First-principles data

| Compound | Symmetry | Method | Result |
|---|---|---|---|
| Ac6PuO12 | R-3 | r2SCAN+U | principal EFG component V_zz at the Ac site -38.6 ×10²¹ V/m²; EFG asymmetry parameter η at the Ac site 0.63 |
| Rb2HgPoS | P21/m | r2SCAN+rVV10 | average QTAIM atomic volume of Rb 30.9 Å^3; average QTAIM atomic volume of Hg 34.0 Å^3; average QTAIM atomic volume of Po 59.9 Å^3; average QTAIM atomic volume of S 38.6 Å^3 |
| Na2TlAsBr6 | R3 | r2SCAN with spin–orbit coupling | energy separation of the spin-split valence bands 5 meV; linear-in-k valence-band spin-splitting parameter 0.17 eV Å; spin-orbit-induced spin splitting in the conduction band 49 meV; coefficient α of the linear-in-k spin splitting in the conduction band 0.54 eV Å |
| Cr2VSe4 | C2/m | r2SCAN | electron effective mass 1.60 mₑ |